At the WC level, a (110)-oriented surface of SiSe₂ (I4̄2d, No. 122) (6.3 Å thick) shows an ionization potential of 6.07 eV.
At the PBE0@PBE level, a (0001)-oriented surface of beta-Si₃N₄ (5.9 Å thick) shows an ionization potential of 7.43 eV.
According to PBE+D3(BJ), a 2D slab of BiSbTe₃ (Cm, No. 8) (1 layer thick) has an ionization potential of 5.09 eV.
According to DFT (PBE), a (112̄0)-oriented surface of Cs₂O (R3̄m, No. 166) (12.8 Å thick) has an ionization potential of 2.05 eV.
At the DFT (PBEsol) level, a (001)-oriented surface of ZnBi (Pbca, No. 61) (4.1 Å thick) shows an ionization potential of 4.09 eV.
At the DFT (PBE) level, a (110)-oriented surface of rock salt SrS (12.7 Å thick) shows an ionization potential of 4.15 eV.
According to PBE+D3(BJ), a (112̄0)-oriented surface of GaAl₃O₆ (R3̄, No. 148) (9.7 Å thick) has an ionization potential of 7.39 eV.
According to DFT-LDA, the (110) surface of CsKSiF6 (F-43m) (12.1 Å film) has an ionization potential of 7.99 eV.